formula & system & method & lattice constant a [Å] & lattice constant c [Å] & mean distance from the doped site to its 5 nearest neighbours [Å] & change in volume per atom [%] \\
\hline
layered hexagonal scandium(III) nitride & Sb_N defect, 1/16 substitution & DFT (r2SCAN) & 3.795 & 4.602 & 2.529 & 7.117 \\